{"formula": "Mo", "sg": "No. 229", "case": "brittle cleavage on a (100) plane containing an interstitial boron layer, Γ_B = 2.52 nm⁻² (1 per 4 primitive 2D cells), cell charge q = 0, cleaved between atomic planes spaced by 1.58 Å", "xc": "r2SCAN+rVV10 on r2SCAN geometries", "remark": "not checked against measurements; r2SCAN probably overstates the clean faces' magnetism", "rigid ΔW_sep per B atom (doped minus pure crystal) [eV]": -1.74, "σ_max of the rigid traction–separation curve (estimated at the r²SCAN peak position) [GPa]": 41.9, "relative shift of the maximum traction from the pure-crystal value, estimated at the opening of maximum traction in r2SCAN [%]": -6.0}
{"formula": "Si", "case": "Te_Si–Au_Si, charge +1, spin 1, about C3v symmetry, nucleus: Au with 3 Si at 2.40 Å and 1 Te at 2.74 Å, part of the defect and with the most spin", "xc": "HSE", "remark": "transition-metal guests' couplings missed their lab check; the ground state is unsure; the orbital term is left out, and may be large", "isotropic hyperfine parameter a for ¹⁹⁷Au [MHz]": -53.0, "axial hyperfine constant b of the ¹⁹⁷Au nucleus (where A∥ = a + 2b) [MHz]": -11.4}
{"formula": "Zn-doped Σ3 (111)[1-10] symmetric tilt grain boundary of fcc Ir", "case": "one impurity atom per 0.77 nm²", "xc": "r²SCAN", "remark": "not checked against measurements", "E(solute at its most stable site on either fracture surface) − E(solute on a substitutional site in bulk Ir) [eV]": -0.62}
{"formula": "tetragonal P4mm PbZr0.5Ti0.5O3(001) ferroelectric capacitor with Pd(001) electrodes under short-circuit boundary conditions", "case": "16 cation planes thick, ending in (Zr,Ti)O2 below and PbO above, ordered alloy, fcc Pd strained to fit the film, single domain, polarized away from the top interface", "xc": "TASK on r2SCAN+rVV10 geometries", "remark": "not checked against measurements; an interface reacted", "internal electric field along the film normal (positive along the polarization) [MV/cm]": -4.2}
{"formula": "GaAs", "case": "Zn_Ga–B_Ga, charge -1, Cs symmetry, atom: the defect's B, with 4 As as neighbours", "xc": "r²SCAN", "largest eigenvalue of the on-site force-constant matrix (all other atoms held fixed) [eV/Å²]": 9.92, "on-site force constant along the intermediate principal axis (all other atoms fixed) [eV/Å²]": 8.97, "on-site force constant along the softest direction (all other atoms fixed) [eV/Å²]": 8.68}
{"formula": "InP", "case": "point defect Cr_In, most stable configuration of each charge state", "xc": "HSE", "formation energy change ΔE_form at the VBM for defect charge -1 and a -1.5% hydrostatic change in cell volume [meV]": -51, "formation energy change ΔE_form at the VBM for defect charge -1 and a +1.5% hydrostatic change in cell volume [meV]": 46, "formation energy relative to the unstrained crystal at -2% biaxial strain in the (001) plane, most stable orientation, defect charge -1, Fermi energy at the valence band edge [meV]": -205, "formation energy relative to the unstrained crystal at +2% biaxial strain in the (001) plane, most stable orientation, defect charge -1, Fermi energy at the valence band edge [meV]": -184, "change in defect formation energy at -1% strain under uniaxial stress along [110] for charge state -1, most favorable orientation, Fermi level at the VBM [meV]": -86, "change in defect formation energy at +1% strain under uniaxial stress along [110] for charge state -1, most favorable orientation, Fermi level at the VBM [meV]": -46}
{"formula": "N diffusion along the Σ11 (332)[1-10] symmetric tilt grain boundary in bcc Ta", "xc": "RPBE", "remark": "the same calculation in r2SCAN missed its lab check", "energy of the segregated solute minus that at its most stable site in bulk Ta [eV]": -0.51}
{"formula": "RuTi", "sg": "Pm-3m", "case": "Cr migration by the vacancy mechanism, on Ru's site, paired with a vacancy of Ru", "xc": "PBEsol on r2SCAN geometries", "remark": "not checked against measurements; an upper bound; activation energies built on it missed their lab check", "migration energy for three-dimensional diffusion [eV]": 4.16, "maximum saddle-point energy of the dopant-moving jumps, with the lowest dopant–vacancy pair as zero [eV]": 3.55}
{"formula": "h-BN", "sg": "P63/mmc", "case": "Al on B's site next to B on N's site, at the measured lattice, charge +1, spin 1/2, about Cs symmetry, nucleus: N with 3 B at 1.45 to 1.47 Å, 2.41 Å from the atom with the most spin, mean of 2 alike", "xc": "r2SCAN on HSE06 geometries", "e²Qq/h (¹⁴N) [MHz]": -0.36, "site spin magnetisation (Voronoi-cell integration) [electrons]": 0.031}
{"formula": "AlN", "case": "Zn_Al–Si_Al, charge +1, spin 1/2, about C1 symmetry, nucleus: Zn with 4 N at 1.95 to 2.22 Å, part of the defect, 2.22 Å from the atom with the most spin", "xc": "HSE", "remark": "the isotropic part lacks core polarization", "isotropic hyperfine coupling constant of ⁶⁷Zn [MHz]": -53.1, "axial hyperfine parameter b(⁶⁷Zn) (where A∥ = a + 2b) [MHz]": 8.72}
{"formula": "HfZrO4", "sg": "No. 7", "case": "W_Hf–La_Hf, polar orthorhombic phase, Hf and Zr on alternating (001) planes, -1 charge state, spin S = 1, ≈C1 symmetry", "xc": "HSE", "spin population summed over all Hf atoms [electrons]": 0.02, "spin population summed over all La atoms [electrons]": 0.00, "spin population summed over all O atoms [electrons]": 0.41, "spin population summed over all W atoms [electrons]": 1.51, "spin population summed over all Zr atoms [electrons]": 0.06}
{"formula": "Si→Ru substitution at the coincident-site-lattice interface of C54 TiSi2(001) and cubic 3C-SiC(111) (Si-terminated)", "case": "solute coverage of one atom per 0.59 nm², surface unit cells matched 3:7, relative rotation 10.7°, 1.6% and 1% strain on SiC, a < b < c setting", "xc": "GGA-PBEsol", "remark": "the same calculation in r2SCAN missed its lab check; an idealized interface, with no sites tried inside the SiC; may depend strongly on the coverage; includes a transfer of charge that parted faces wouldn't have", "Rice-Wang ΔW_sep per solute, solute retained on the cleaved SiC surface (< 0 embrittling) [eV]": 2.85}